According to r2SCAN+D3(BJ), ordered WSe0.5S0.5Te (space group P1, triclinic) has a ΔE$_{f}$ of -0.42 eV/atom. At the AM05 level, Pd$_{2}$LiSn (space group Fm-3m, No. 225) (remark: doubtful: it includes the strain energy of another functional's geometry) shows a ΔE$_{f}$ of -0.65 eV/atom. At the DFT-PBEsol level, ZrIrAgIn (space group F-43m, No. 216) shows a ΔE$_{f}$ of -0.37 eV/atom. According to optB88-vdW, Cs2H2FBr3 (space group Fmm2) has a ΔE$_{f}$ of -1.76 eV/atom. According to PET-OMAD-S (machine-learned potential), Ag$_{2}$CdSiSe$_{4}$ (space group I-42m, No. 121) has a ΔE$_{f}$ of -0.32 eV/atom. According to r2SCAN+D3(BJ)-ATM, Y$_{2}$TaNbSi$_{2}$ (space group P-4m2, No. 115) has a ΔE$_{f}$ of -0.69 eV/atom. At the DFT-PBEsol level, ErScO$_{2}$ (space group R-3m, No. 166) shows a ΔE$_{f}$ of -2.90 eV/atom. At the SCAN level, full-Heusler TiFe$_{2}$Sn shows a ΔE$_{f}$ of -0.24 eV/atom. At the vdW-DF-cx level, Hf$_{2}$TiC$_{3}$ (space group I4/mmm, No. 139) (remark: doubtful: it includes the strain energy of another functional's geometry) shows a ΔE$_{f}$ of -1.01 eV/atom. According to DFT (LDA), BaSr$_{3}$Mg$_{2}$As$_{4}$ (space group Cm, No. 8) (remark: doubtful: it includes the strain energy of another functional's geometry) has a ΔE$_{f}$ of -1.08 eV/atom. According to WC, BaSrIn$_{2}$N$_{2}$ (space group Imma, No. 74) has a ΔE$_{f}$ of -0.66 eV/atom. According to r2SCAN+D3(BJ), TaNb$_{3}$As$_{4}$O$_{4}$ (space group Cm, No. 8) (remark: doubtful: it includes the strain energy of another functional's geometry) has a ΔE$_{f}$ of -1.22 eV/atom. According to PET-OMat-S (machine-learned potential), Sn$_{4}$AsSbBr$_{2}$ (space group P2/m, No. 10) has a ΔE$_{f}$ of -0.31 eV/atom. At the DFT (LDA) level, In$_{3}$GaAs$_{3}$Sb (space group Pm, No. 6) shows a ΔE$_{f}$ of -0.17 eV/atom. According to DFT-r2SCAN, Au$_{2}$GaSb (space group R-3m, No. 166) has a ΔE$_{f}$ of -0.05 eV/atom. According to DFT-PBEsol, Rb$_{2}$TaNbS$_{6}$ (space group Imm2, No. 44) has a ΔE$_{f}$ of -1.03 eV/atom. At the vdW-DF3-opt2 level, In5Ga2As3Bi4 (space group R3m) (remark: doubtful: it includes the strain energy of another functional's geometry) shows a ΔE$_{f}$ of -0.01 eV/atom. At the DFT-HSE06 level, AuCd$_{2}$InS$_{4}$ (space group I-42m, No. 121) shows a ΔE$_{f}$ of -0.58 eV/atom. At the vdW-DF3-opt2 level, NaLiZnGeSe$_{4}$ (space group Pc, No. 7) (remark: doubtful: it includes the strain energy of another functional's geometry) shows a ΔE$_{f}$ of -0.75 eV/atom. At the DFT-PBEsol level, TiCoGe$_{2}$Si$_{2}$ (space group R3m, No. 160) shows a ΔE$_{f}$ of -0.36 eV/atom. According to SCAN, LaAg5 (space group F-43m) (remark: doubtful: it includes the strain energy of another functional's geometry) has a ΔE$_{f}$ of -0.21 eV/atom. According to DFT-r2SCAN, K2PdS2 (space group Immm) has a ΔE$_{f}$ of -1.10 eV/atom. According to RPA@r2SCAN, CuAl2-type Ta$_{2}$Ni (space group I4/mcm, No. 140) has a ΔE$_{f}$ of -0.21 eV/atom. At the SCAN+rVV10 level, Ba$_{2}$HgO$_{3}$ (space group R-3m, No. 166) shows a ΔE$_{f}$ of -2.17 eV/atom.